Simulation summary

Calculations on GeIr₅Sc₂Si₂ (space group P4/mbm) with r²SCAN yield a first-neighbor distance r(Ir–Si) of 2.39 angstrom, a first-neighbor distance r(Sc–Si) of 2.65 angstrom and a first-neighbor distance r(Ir–Ge) of 2.68 angstrom.
Calculations on BiCe₃K₄Se₈ (space group R3̄m) with r2SCAN+rVV10 yield a first-neighbor distance r(Bi–Se) of 2.97 angstrom, a first-neighbor distance r(Ce–Se) of 2.98 angstrom and a first-neighbor distance r(K–Se) of 3.30 angstrom.
With r²SCAN, we obtain for Hf4AuGaC2 (space group P-6m2) a first-neighbor distance r(Hf–C) of 2.26 angstrom, a first-neighbor distance r(Hf–Ga) of 2.92 angstrom and a first-neighbor distance r(Hf–Au) of 2.93 angstrom.
Calculations on Ba3LuYS6 (space group R-3c) with r2SCAN+rVV10 yield a first-neighbor distance r(Lu–S) of 2.65 angstrom, a first-neighbor distance r(Y–S) of 2.78 angstrom and a first-neighbor distance r(Ba–S) of 3.14 angstrom.
With r²SCAN, we obtain for strontium chlorate (Sr(ClO₃)₂) (space group Fdd2) a first-neighbor distance r(Cl–O) of 1.47 angstrom and a first-neighbor distance r(Sr–O) of 2.57 angstrom.
With r2SCAN+U, we obtain for Cs3CrO4 (space group C2) a first-neighbor distance r(Cr–O) of 1.70 angstrom and a first-neighbor distance r(Cs–O) of 2.77 angstrom.
Calculations on Ba₆BrCl₃P₂ (space group C2/m) with r2SCAN+rVV10 yield a first-neighbor distance r(Ba–P) of 3.06 angstrom, a first-neighbor distance r(Ba–Cl) of 3.18 angstrom and a first-neighbor distance r(Ba–Br) of 3.29 angstrom.
With r²SCAN, we obtain for NbPdTi₃ (space group C2/m) a dNN(Nb–Nb) of 2.67 angstrom, a first-neighbor distance r(Ti–Pd) of 2.67 angstrom and a first-neighbor distance r(Ti–Nb) of 2.76 angstrom.
With r2SCAN+rVV10, we obtain for Ag2Au3S3 (space group C2) a first-neighbor distance r(Au–S) of 2.30 angstrom and a first-neighbor distance r(Ag–S) of 2.50 angstrom.
Calculations on Ta3Mo2Rh (space group P4/mmm) with r²SCAN yield a first-neighbor distance r(Ta–Mo) of 2.73 angstrom and a first-neighbor distance r(Ta–Rh) of 2.79 angstrom.
With r²SCAN, we obtain for Sr2Pd5Sn3 (space group Ibam) a first-neighbor distance r(Pd–Sn) of 2.63 angstrom and a first-neighbor distance r(Sr–Pd) of 3.19 angstrom.
With r²SCAN, we obtain for CaCu4Sn2 (space group I4/mcm) a dNN(Cu–Cu) of 2.52 angstrom, a first-neighbor distance r(Cu–Sn) of 2.61 angstrom and a first-neighbor distance r(Ca–Cu) of 3.19 angstrom.
Calculations on CdLa₄Ru (space group F4̄3m) with r²SCAN yield a first-neighbor distance r(La–Ru) of 2.83 angstrom, a dNN(Cd–Cd) of 3.12 angstrom and a first-neighbor distance r(La–Cd) of 3.47 angstrom.
Calculations on GePtSe (space group P2₁3) with r²SCAN yield a first-neighbor distance r(Ge–Se) of 2.47 angstrom and a first-neighbor distance r(Pt–Ge) of 2.48 angstrom.
Calculations on WMoSn (space group I4/mmm) with r²SCAN yield a first-neighbor distance r(W–Mo) of 2.68 angstrom and a dNN(Sn–Sn) of 2.85 angstrom.
Calculations on Ni2Au2In (space group Imma) with r²SCAN yield a first-neighbor distance r(Ni–Au) of 2.61 angstrom and a first-neighbor distance r(Ni–In) of 2.65 angstrom.
With r2SCAN+rVV10, we obtain for BaNiSb (space group P2₁3) a first-neighbor distance r(Ni–Sb) of 2.47 angstrom and a first-neighbor distance r(Ba–Ni) of 3.18 angstrom.
Calculations on EuPd₂Th (space group P2₁/m) with r²SCAN yield a first-neighbor distance r(Th–Pd) of 2.94 angstrom and a first-neighbor distance r(Eu–Pd) of 3.19 angstrom.
Calculations on Hg₂K₃O₆Pt (space group C2/m) with r²SCAN yield a first-neighbor distance r(Pt–O) of 2.00 angstrom, a first-neighbor distance r(Hg–O) of 2.34 angstrom and a first-neighbor distance r(K–O) of 2.62 angstrom.
With r²SCAN, we obtain for BaIn₂O₄ (space group Pnma) a first-neighbor distance r(In–O) of 2.16 angstrom and a first-neighbor distance r(Ba–O) of 2.66 angstrom.
Calculations on Li₂O₃Ta (space group C2/m) with r²SCAN yield a first-neighbor distance r(Ta–O) of 1.97 angstrom and a first-neighbor distance r(Li–O) of 2.01 angstrom.
Calculations on AlN₃Sr₃ (space group P2₁/c) with r²SCAN yield a first-neighbor distance r(Al–N) of 1.92 angstrom and a first-neighbor distance r(Sr–N) of 2.49 angstrom.
Calculations on Ca3Pd7Sb4 (space group C2/m) with r²SCAN yield a first-neighbor distance r(Pd–Sb) of 2.62 angstrom, a first-neighbor distance r(Ca–Sb) of 3.08 angstrom and a first-neighbor distance r(Ca–Pd) of 3.10 angstrom.
Calculations on CuMn₄Pd₅ (space group Pmmm) with r²SCAN yield a first-neighbor distance r(Mn–Pd) of 2.66 angstrom and a first-neighbor distance r(Pd–Cu) of 2.67 angstrom.
Calculations on Cs₄F₁₂RbZn₃ (space group Im3̄m) with r²SCAN yield a first-neighbor distance r(Zn–F) of 1.84 angstrom, a first-neighbor distance r(Rb–F) of 2.57 angstrom and a first-neighbor distance r(Cs–F) of 3.12 angstrom.
With r²SCAN, we obtain for Sr2In7Ge (space group P-4m2) a dNN(In–In) of 2.79 angstrom, a first-neighbor distance r(In–Ge) of 2.87 angstrom and a first-neighbor distance r(Sr–In) of 3.74 angstrom.
Calculations on HfNbMn2 (space group I4/mmm) with r²SCAN yield a first-neighbor distance r(Hf–Mn) of 2.86 angstrom and a first-neighbor distance r(Nb–Mn) of 2.86 angstrom.
With r2SCAN+rVV10, we obtain for C7H5Cl2NS (space group P21/c) a first-neighbor distance r(H–N) of 1.03 angstrom, a first-neighbor distance r(C–H) of 1.08 angstrom, a dNN(C–C) of 1.39 angstrom, a first-neighbor distance r(C–S) of 1.65 angstrom and a first-neighbor distance r(C–Cl) of 1.73 angstrom.
Calculations on Ag₅Te₆ (space group C2/m) with r2SCAN+rVV10 yield a first-neighbor distance r(Ag–Te) of 2.77 angstrom.
Calculations on Ca₃Cu₂P₄Zn₂ (space group P3̄m1) with r²SCAN yield a first-neighbor distance r(Cu–P) of 2.32 angstrom, a first-neighbor distance r(Zn–P) of 2.42 angstrom and a first-neighbor distance r(Ca–P) of 2.93 angstrom.
Calculations on GaMoO₆Rh (space group P4₂nm) with r²SCAN yield a first-neighbor distance r(Mo–O) of 1.90 angstrom, a first-neighbor distance r(Ga–O) of 1.94 angstrom and a first-neighbor distance r(Rh–O) of 2.00 angstrom.
Calculations on Ba2Cu3O4I2 (space group I4/mmm) with r²SCAN yield a first-neighbor distance r(Cu–O) of 1.93 angstrom, a first-neighbor distance r(Ba–O) of 2.78 angstrom and a first-neighbor distance r(Ba–I) of 3.48 angstrom.